When CrIr7 (Fm-3m) is calculated with r2SCAN, the largest atom-resolved magnetic moment is 2.61 μ_B, the μ_0M_s is 0.20 T, the absolute DOS spin polarization at E_F is 19 % and the energy gain of the FM state over the most stable alternative spin configuration is 37 meV per magnetic atom.
We ran r2SCAN on Mn₄Fe₃Al (Cm) and found that its largest atom-resolved magnetic moment is 3.64 μ_B, its μ_0M_s is 1.59 T and its absolute DOS spin polarization at E_F is 38 %.
When FeIr₄ (I4/m) is calculated with r2SCAN+rVV10, the largest atom-resolved magnetic moment is 3.17 μ_B, the μ_0M_s is 0.00 T, the absolute DOS spin polarization at E_F is 0.00 % and the energy gain of the FM state over the most stable alternative spin configuration is -27 meV per magnetic atom.
When Pb7Ni8InI8O48 (P1) is calculated with r2SCAN (remark: the magnetic order is undecided), the largest atom-resolved magnetic moment is 1.62 μ_B, the μ_0M_s is 0.09 T and the energy gain of the FM state over the most stable alternative spin configuration is 0.0 meV per magnetic atom.
When Y₄TeS₂ (R-3m) is calculated with r2SCAN+D4 (remark: the magnetic order is undecided), the largest atom-resolved magnetic moment is 0.04 μ_B, the μ_0M_s is 0.01 T, the absolute DOS spin polarization at E_F is 50 % and the energy gain of the FM state over the most stable alternative spin configuration is 3 meV per magnetic atom.
When ThCo₂Ni₃ (Cmmm) is calculated with r2SCAN, the largest atom-resolved magnetic moment is 1.68 μ_B, the μ_0M_s is 0.48 T, the absolute DOS spin polarization at E_F is 59 % and the energy gain of the FM state over the most stable alternative spin configuration is 19 meV per magnetic atom.
We ran r2SCAN on KGd(CO₃)F₂ (Fddd) (remark: the magnetic order is undecided) and found that its largest atom-resolved magnetic moment is 6.86 μ_B, its μ_0M_s is 0.77 T and its energy gain of the FM state over the most stable alternative spin configuration is 0.0 meV per magnetic atom.
We ran r2SCAN on Sr₄FeRh₂O₉ (P321) (remark: the magnetic order is undecided) and found that its largest atom-resolved magnetic moment is 3.84 μ_B, its μ_0M_s is 0.00 T and its energy gain of the FM state over the most stable alternative spin configuration is -9 meV per magnetic atom.
We ran r2SCAN on Pr₂Al₂Ge (Cmcm) (remark: 4f moments left out; the magnetic order is undecided) and found that its largest atom-resolved magnetic moment is 0.17 μ_B, its μ_0M_s is 0.05 T, its absolute DOS spin polarization at E_F is 9 % and its energy gain of the FM state over the most stable alternative spin configuration is 3 meV per magnetic atom.
We ran r2SCAN+rVV10 on Pb₄Sn₁₁MoTe₁₆ (I4/mmm) (remark: the magnetic order is undecided) and found that its largest atom-resolved magnetic moment is 2.85 μ_B, its μ_0M_s is 0.05 T, its absolute DOS spin polarization at E_F is 90 % and its energy gain of the FM state over the most stable alternative spin configuration is 4 meV per magnetic atom.
When Mg₃MnO₄ (C2/m) is calculated with r2SCAN+U, the largest atom-resolved magnetic moment is 4.22 μ_B, the μ_0M_s is 0.00 T and the energy gain of the FM state over the most stable alternative spin configuration is -26 meV per magnetic atom.
We ran r2SCAN on CaCu5-type LaNi₅ and found that its largest atom-resolved magnetic moment is 0.50 μ_B, its μ_0M_s is 0.25 T, its absolute DOS spin polarization at E_F is 56 % and its energy gain of the FM state over the most stable alternative spin configuration is 26 meV per magnetic atom.
We ran r2SCAN on Ag8Al7MoO16 (P-3m1) and found that its largest atom-resolved magnetic moment is 1.55 μ_B, its μ_0M_s is 0.00 T and its energy gain of the FM state over the most stable alternative spin configuration is -16 meV per magnetic atom.
When MgV₂O₅ (Cmcm) is calculated with HSE06, the largest atom-resolved magnetic moment is 0.69 μ_B, the μ_0M_s is 0.00 T and the energy gain of the FM state over the most stable alternative spin configuration is -7 meV per magnetic atom.
We ran r2SCAN+U on PbNi₆Mn₂Te₃O₁₈ (P6₃/m) and found that its largest atom-resolved magnetic moment is 4.21 μ_B, its μ_0M_s is 0.00 T and its energy gain of the FM state over the most stable alternative spin configuration is -17 meV per magnetic atom.
We ran r2SCAN on Bi₂Os₂O₇ (Fd-3m) and found that its largest atom-resolved magnetic moment is 0.78 μ_B, its μ_0M_s is 0.00 T, its absolute DOS spin polarization at E_F is 0.00 % and its energy gain of the FM state over the most stable alternative spin configuration is -54 meV per magnetic atom.